Computed values

Task: estimate the DFT (r2SCAN) result for Zr₃Ni₂PdZn₃ [P6̄2m].
Answer: Zr 4d partial density of states at the Fermi level per eV per Zr atom 0.97, Ni 3d partial density of states at the Fermi level per eV per Ni atom 0.37, Pd 4d partial density of states at the Fermi level per eV per Pd atom 0.16 and Zn 3d partial density of states at the Fermi level per eV per Zn atom 0.011

Task: estimate the DFT (r2SCAN) result for LaTiSbO₆ [P3̄1c].
Answer: d_NN(Ti–O) 1.97 Å, d_NN(Sb–O) 1.98 Å and d_NN(La–O) 2.46 Å

Q: What does DFT (r2SCAN) give for La₃YSn₁₂ [P4/mmm]?
A: The first-neighbor distance r(Sn–Sn) is 3.31 Å, the d_NN(Y–Sn) is 3.31 Å and the d_NN(La–Sn) is 3.38 Å.

Q: What does DFT (r2SCAN) give for In₄Ga₅ [I4/mmm]?
A: The In 5s orbital occupancy per atom is 1.2, the In 5s-band center vs. E_F (occupied states) is -4.55 eV, the In 5p orbital occupancy per atom is 1.7, the In 5p-band center vs. E_F (occupied states) is -4.07 eV, the Ga 4s orbital occupancy per atom is 1.3 and the Ga 4s-band center vs. E_F (occupied states) is -5.08 eV.

Task: estimate the DFT (r2SCAN) result for the 121Sb Mössbauer spectrum of Sr2Zn2Sb2O [P63/mmc].
Answer: Sb Mössbauer isomer shift with respect to InSb 1.55 mm/s, Sb quadrupole coupling constant 6.01 mm/s, antimony electric field gradient (V_zz) -13.7 ×10²¹ V/m² and electric field gradient asymmetry η at the antimony nucleus 0.00

Task: estimate the r2SCAN+U result for RbKMnO₄ [Pnma].
Answer: formation energy per atom -1.69 eV per atom

Q: What does r2SCAN+rVV10 give for BaBr3 [P21/m]?
A: The first-neighbor distance r(Br–Br) is 2.85 Å and the d_NN(Ba–Br) is 3.21 Å.

Q: What does DFT (r2SCAN) give for LaRhZn₂ [Cmcm]?
A: The σ_abs/V for a small spherical nanoparticle in water at λ = 400–700 nm is 16 μm²/μm³ and the σ_abs/V for a small spherical nanoparticle in water at λ = 700–1350 nm is 6.0 μm²/μm³.

Q: What does DFT (r2SCAN) give for Ba₂AgAl₄Si₃ [P4̄m2]?
A: The ρ × λ (worst axis) is 104 ×10⁻¹⁶ Ω m².

Q: What does r2SCAN+rVV10 give for RbBaInAs₂ [C2/m]?
A: The average volume per atom is 34.9 Å³ per atom.

Task: estimate the DFT (r2SCAN) result for Sc₆IrGe₂ [P6̄2m].
Answer: average volume per atom 20.5 Å³ per atom

Q: What does DFT (r2SCAN) give for BaSr₅Ag₆ [Cmmm]?
A: The N(E_F) is 0.83 per eV per atom.